DFT results

HLE16 run on Au₂Rb₆IBr₃ (C2) finished: mean electronic relative permittivity = 2.358, long-wavelength refractive index (mean over directions) = 1.536
DFT (LDA) run on PtSeTe (P3̄m1) finished: calculated band gap = 0.0 eV
DFT-r2SCAN run on AlGaS₃ (Cc), [001] axis strained by +1.5%, remaining dimensions unchanged finished: mean distance to the nearest neighbour = 2.235 Å, shortest distance from S to its first shell of neighbours = 2.186 Å, longest distance from S to its first shell of neighbours = 2.339 Å
CAM-B3LYP run on CaCsP (P6̄2m) (remark: doubtful) finished: calculated band gap = 2.6 eV
DFT-PBEsol run on Sn₃Mn₄Ca₄Ge (I4mm) (remark: not the ground state) finished: volume = 23 Å³/atom
DFT-r2SCAN run on InCu₂Sr₂ (Immm) finished: lowest optical phonon at the zone centre (negative if imaginary) = 91.87 cm⁻¹
DFT-PBEsol run on Y₃MgN (Pm3̄m) finished: density of states within about 0.2 eV of the Fermi level = 1.068 states/eV per atom, shear modulus (Hill average) = 50.88 GPa, Young's modulus (Hill average) = 125.2 GPa, elastic constant C11 = 137.4 GPa, elastic constant C12 = 47.12 GPa, elastic constant C44 = 55.12 GPa
optB88-vdW run on LaGaSe2 (P21) finished: calculated band gap = 0.7 eV
DFT-r2SCAN run on MgHg5Se4Te2 (P3m1), -2% biaxial strain in the (0001) plane finished: lattice constant a = 4.353 Å, lattice constant c = 22.17 Å, density = 7.294 g/cm³, mean distance to the nearest neighbour = 2.674 Å, shortest distance from Te to its first shell of neighbours = 2.782 Å, longest distance from Te to its first shell of neighbours = 2.827 Å
DFT-r2SCAN run on Ba4CdTe5 (I4/mmm) finished: hole mass (harmonic mean over directions) = 0.651 m_e
TM run on Cs2CuPbF6 (Fm-3m), on the lattice of Cs2AgPbF6 (remark: doubtful: the cell isn't fully relaxed) finished: net magnetic moment = 0.1 μB/atom
HSEsol run on Lu₂MgN (P6₃/mmc), at the lattice parameters of MgSc₂N finished: calculated band gap = 0.0 eV
DFT-PBEsol run on GaAuMg₂Sr (I4mm) (remark: without LO-TO splitting) finished: highest zone-center phonon frequency = 258 cm-1
DFT-HSE06 run on chalcopyrite zinc tin phosphide, +1.6% (100) biaxial strain finished: calculated smallest direct gap = 1.470 eV; vs experimental value: unstrained ZnSnP2 (chalcopyrite, I-42d): band gap 1.45 eV
DFT-HSE06 run on Sc3InN4 (P4/mmm) finished: calculated smallest direct gap = 1.391 eV
rev-vdW-DF2 run on PtLa₂S (R3̄m), at the lattice parameters of La₂PtSe finished: density of states within about 0.2 eV of the Fermi level = 0.754 states/eV per atom, mean Fermi velocity = 2.610 10⁵ m/s
rigid-ion Morse (force field) run on zinc metatitanate (Cmc2₁) (remark: doubtful: it relaxed to a cell whose proportions differ from the given one's by over 8%) finished: shear modulus (Hill average) = 86.10 GPa, Young's modulus (Hill average) = 222.8 GPa, energy relative to the R-3 structure = -14.74 meV/atom, Poisson's ratio (Hill average) = 0.294, longitudinal speed of sound in a polycrystal = 7.529 km/s, transverse speed of sound in a polycrystal = 4.069 km/s
DFT-HSE06 run on CuPdEu₂P₂ (P6̄m2) (remark: without LO-TO splitting) finished: highest zone-center phonon frequency = 317 cm-1
EAM (force field) run on Mo₂W (P1̄), +3% (010) biaxial strain finished: lowest optical phonon at the zone centre (negative if imaginary) = 110.1 cm⁻¹
DFT-PBEsol run on Y₄Se₃STe₂ (C2) finished: volume = 30 Å³/atom
MACE-MPA-0 (machine-learned potential) run on Zn₂YBaGe₂ (P3̄m1) finished: volume = 24 Å³/atom
DFT-r2SCAN run on CdPb₄STe₄ (R3m), sheared by +3.6% between the [112̄0] and [11̄00] axes finished: lowest optical phonon at the zone centre (negative if imaginary) = 22.70 cm⁻¹
optB88-vdW run on Bi₂HfBa (R3̄m), +2% (0001) biaxial strain finished: volume = 35 Å³/atom
DFT-PBEsol run on SrCO3 (R3m), -2.25% biaxial strain in the (11-20) plane, other dimensions held finished: energy relative to the unstrained cell = 6.334 meV/atom, mean in-plane stress, positive in tension = -3.447 GPa